{"formula": "Fe8Pt", "sg": "I4/mmm, No. 139", "xc": "r2SCAN", "bulk modulus [GPa]": 191}
{"formula": "Cu8Sb", "sg": "I4/mmm, No. 139", "xc": "r2SCAN", "bulk modulus [GPa]": 141}